First-principles data

Compound; Space group; Functional; Result
SbSe2SiY4; P2/m, no. 10; r2SCAN+rVV10; "occupation n_5p per Sb atom 3.9; centre of gravity of the occupied Sb 5p states with respect to the Fermi energy -2.83 eV; occupation n_4p per Se atom 4.7; centre of gravity of the occupied Se 4p states with respect to the Fermi energy -4.65 eV"
intermetallic Nb2Be17; R-3m, no. 166; DFT-r2SCAN; "occupation n_4d per Nb atom 4.1; centre of gravity of the occupied Nb 4d states with respect to the Fermi energy -2.46 eV"
intermetallic Eu3Rh4Al12; P63/mmc, no. 194; DFT-r2SCAN; "occupation n_5d per Eu atom 2.1; centre of gravity of the occupied Eu 5d states with respect to the Fermi energy -2.76 eV; occupation n_4f per Eu atom 6.8; centre of gravity of the occupied Eu 4f states with respect to the Fermi energy -0.33 eV; occupation n_4d per Rh atom 8.4; centre of gravity of the occupied Rh 4d states with respect to the Fermi energy -3.04 eV"
C3H8N2O6Zn; P212121, no. 19; r2SCAN+rVV10; "occupation n_2p per N atom 3.8; nitrogen 2p band centre (filled states only, valence band top at zero) -6.55 eV; occupation n_1s per H atom 0.6; hydrogen 1s band centre (filled states only, valence band top at zero) -6.62 eV; occupation n_3d per Zn atom 10; zinc 3d band centre (filled states only, valence band top at zero) -3.83 eV"